Calculations on the band of the bend of OH bonded to Hf and Si (mixed with the Si-O stretch of OH bonded to Si; bend of OH bonded to Si; the higher in wavenumber of 2 such; 2 modes per cell) at the reacting site before the step Hf-O-H* + AlMe3 → Hf-O-AlMe2* + CH4 (earlier: HfCl4 binds at O-H and loses Cl as HCl, then H2O replaces the grafted group's Cl with OH, releasing HCl (three times)) on α-cristobalite SiO2(101) with a single-silanol density of 4.9 nm⁻² (supercell cross-section 1.6 nm²) with r²SCAN+rVV10 (remark: such values missed their lab check in r2SCAN+rVV10) yield an intensity-weighted average harmonic wavenumber of 1005 cm⁻¹.